We ran transition-state theory on rev-vdW-DF2//r2SCAN+rVV10 on (1,3-cyclohexadiene)(p-cymene)ruthenium adsorbed on a full inhibitor layer of (dimethylamino)trimethylsilane (bound by SiMe3(NMe2) + H* → SiC3H9* + C2H7N; 0.7 per nm²) on methylated amorphous SiO2 with 2.8 Si-CH3/nm² and 1.4 OH/nm² (model of SiOCH) (1.45 nm² cell) (remark: not checked against measurements; one patch of a glass that a learned potential made; the slab may have a lower form; with estimated vibrations) and found that its Arrhenius activation energy Ea,des for desorption of the intact molecule, T = 250 °C is 0.62 eV, its lg(k_des/s⁻¹), molecular desorption, T = 150 °C is 11.5 and its lg(k_des/s⁻¹), molecular desorption, T = 250 °C is 13.0.

When bis(ethylcyclopentadienyl)ruthenium adsorbed on a full inhibitor layer of 2,2,6,6-tetramethyl-3,5-heptanedione (enol) (bound by Hthd + NH2* → C11H19O2* + NH3; 1.7 per nm²), less one molecule per cell, on amorphous Si3N4, surface groups: 4.3 NH2/nm² + 4.3 NH/nm² (1.16 nm² cell) is calculated with transition-state theory on rev-vdW-DF2//r2SCAN+rVV10 (remark: not checked against measurements; crowded by its periodic images; one patch of a glass that a learned potential made; the reference layer relaxed to a lower form; the slab has a lower form; with estimated vibrations), the Arrhenius activation energy Ea,des for desorption of the intact molecule, T = 250 °C is 0.80 eV, the lg(k_des/s⁻¹), molecular desorption, T = 150 °C is 8.7, the lg(k_des/s⁻¹), molecular desorption, T = 250 °C is 10.6 and the lg(k_des/s⁻¹), molecular desorption, T = 350 °C is 11.8.

We ran transition-state theory on r2SCAN+rVV10 on tricarbonyl(2,3-dimethylbutadiene)ruthenium adsorbed on a-Al2O3 slab with 7.2 surface OH per nm² (1.11 nm² cell) (remark: not checked against measurements; one patch of a glass that a learned potential made; the slab has a lower form) and found that its Arrhenius activation energy Ea,des for desorption of the intact molecule, T = 250 °C is 0.86 eV, its log₁₀ of the Arrhenius prefactor for desorption of the intact molecule, in s⁻¹, at 250 °C is 18.2, its lg(k_des/s⁻¹), molecular desorption, T = 150 °C is 7.9, its lg(k_des/s⁻¹), molecular desorption, T = 250 °C is 9.9, its lg(k_des/s⁻¹), molecular desorption, T = 350 °C is 11.2 and its lg(k_des/s⁻¹), molecular desorption, T = 450 °C is 12.1.

When tricarbonyl(1,3-cyclohexadiene)ruthenium adsorbed on a full inhibitor layer of trimethoxy(propyl)silane (bound by Si(nPr)(OMe)3 → SiC6H15O3* + ½ H2; 1.9 per nm²), less one molecule per cell, on bare Ru(0001) surface (1.57 nm² cell) is calculated with transition-state theory on rev-vdW-DF2//r2SCAN+rVV10 (remark: not checked against measurements; with estimated vibrations), the Arrhenius activation energy Ea,des for desorption of the intact molecule, T = 250 °C is 0.81 eV, the lg(k_des/s⁻¹), molecular desorption, T = 150 °C is 8.4, the lg(k_des/s⁻¹), molecular desorption, T = 250 °C is 10.2 and the lg(k_des/s⁻¹), molecular desorption, T = 350 °C is 11.5.

We ran transition-state theory on optB88-vdW//r2SCAN+rVV10 on tricarbonyl(2,3-dimethylbutadiene)ruthenium adsorbed on a-HfO2 slab with 6.7 surface OH per nm² (1.19 nm² cell) (remark: not checked against measurements; one patch of a glass that a learned potential made) and found that its Arrhenius activation energy Ea,des for desorption of the intact molecule, T = 250 °C is 1.08 eV, its lg(k_des/s⁻¹), molecular desorption, T = 150 °C is 5.4, its lg(k_des/s⁻¹), molecular desorption, T = 250 °C is 7.9, its lg(k_des/s⁻¹), molecular desorption, T = 350 °C is 9.6 and its lg(k_des/s⁻¹), molecular desorption, T = 450 °C is 10.7.

When HfCl4 adsorbed on a full inhibitor layer of butanethiol (bound by BuSH → C4H9* + S* + ½ H2; 2.7 per nm²), less one molecule per cell, on bare W(110) surface (1.48 nm² cell) is calculated with transition-state theory on rev-vdW-DF2//r2SCAN+rVV10 (remark: not checked against measurements; with estimated vibrations), the Arrhenius activation energy Ea,des for desorption of the intact molecule, T = 250 °C is 1.82 eV, the lg(k_des/s⁻¹), molecular desorption, T = 150 °C is -3.4, the lg(k_des/s⁻¹), molecular desorption, T = 250 °C is 0.8 and the lg(k_des/s⁻¹), molecular desorption, T = 350 °C is 3.6.

When MoO2Cl2 adsorbed on a full inhibitor layer of hexamethyldisilazane (bound by SiMe3(NHSiMe3) → Si2C6H18N* + ½ H2; 1.7 per nm²), less one molecule per cell, on bare TiN(100) (1.78 nm² cell) is calculated with transition-state theory on optB88-vdW//r2SCAN+rVV10 (remark: not checked against measurements; its electronic state is in doubt; with estimated vibrations), the Arrhenius activation energy Ea,des for desorption of the intact molecule, T = 400 °C is 4.51 eV, the lg(k_des/s⁻¹), molecular desorption, T = 250 °C is -24.3, the lg(k_des/s⁻¹), molecular desorption, T = 400 °C is -14.6 and the lg(k_des/s⁻¹), molecular desorption, T = 550 °C is -8.5.

We ran transition-state theory on r2SCAN+rVV10 on butyl(dimethylamino)dimethylsilane adsorbed on bare Mo(110) surface (1.12 nm² cell) (remark: crowded by its periodic images) and found that its Arrhenius activation energy Ea,des for desorption of the intact molecule, T = 250 °C is 1.64 eV, its log₁₀ of the Arrhenius prefactor for desorption of the intact molecule, in s⁻¹, at 250 °C is 20.1, its lg(k_des/s⁻¹), molecular desorption, T = 150 °C is 0.4, its lg(k_des/s⁻¹), molecular desorption, T = 250 °C is 4.2, its lg(k_des/s⁻¹), molecular desorption, T = 350 °C is 6.7 and its lg(k_des/s⁻¹), molecular desorption, T = 450 °C is 8.5.

When HfCl4 adsorbed on a full inhibitor layer of butylphosphonic acid (bound by BuPO3H2 + OH* → PC4H10O3* + H2O; 3.4 per nm²) on amorphous TiO2 with 4.1 OH per nm² (1.46 nm² cell) is calculated with transition-state theory on rev-vdW-DF2//r2SCAN+rVV10 (remark: not checked against measurements; one patch of a glass that a learned potential made; with estimated vibrations), the Arrhenius activation energy Ea,des for desorption of the intact molecule, T = 250 °C is 1.35 eV, the lg(k_des/s⁻¹), molecular desorption, T = 150 °C is 1.3, the lg(k_des/s⁻¹), molecular desorption, T = 250 °C is 4.4 and the lg(k_des/s⁻¹), molecular desorption, T = 350 °C is 6.5.